Computed values

[DD-PBE0 on HSE06 geometries] θ-Al₂O₃, hafnium–vacancy complex (Hf_{Al}–V_{Al}), charge -1, spin 1/2, on the Al site with 4 O at a mean 1.77 Å and the Al site with 6 O at a mean 1.93 Å, about Cs symmetry: N↑ − N↓ summed over all Al atoms = -0.01 electrons, N↑ − N↓ summed over all Hf atoms = 0.00 electrons, N↑ − N↓ summed over all O atoms = 1.01 electrons
[PBEsol on HSE06 geometries] 2H-AlN, silicon–vacancy complex (Si_{Al}–V_{Al}), charge 0, spin 1, about C1 symmetry: N↑ − N↓ summed over all Al atoms = 0.05 electrons, N↑ − N↓ summed over all N atoms = 1.95 electrons, N↑ − N↓ summed over all Si atoms = 0.00 electrons